DFT results

Q: What does r2SCAN+rVV10 with HSE06 band edges give for the S vacancy (V_{S}) in Ag2CdSiSe3S in Cm?
A: The number of unpaired electrons (q = +2) is 0.00, the number of unpaired electrons (q = 0) is 0.00 and the number of unpaired electrons (q = -1) is 1.

Task: estimate the r2SCAN with HSE06 band edges result for Nb on Te's site in TeO3 in R-3c.
Answer: number of unpaired electrons (q = +3) 0.00, number of unpaired electrons (q = +2) 1, number of unpaired electrons (q = +1) 0.00, number of unpaired electrons (q = 0) 1 and number of unpaired electrons (q = -1) 0.00

Q: What does r2SCAN+rVV10 with HSE06 band edges give for the Y self-interstitial (Y_{i}) in Y2MgSe4 spinel (remark: further charges may be stable)?
A: The number of unpaired electrons (q = +3) is 0.00 and the number of unpaired electrons (q = +2) is 1.

Q: What does r2SCAN with HSE06 band edges give for the O vacancy (V_{O}) in YSc3O6 in P21/m (at (0.47, 0.25, 0.1) on a 2e lattice site) (remark: further charges may be stable)?
A: The number of unpaired electrons (q = +2) is 0.00, the number of unpaired electrons (q = +1) is 1 and the number of unpaired electrons (q = 0) is 0.00.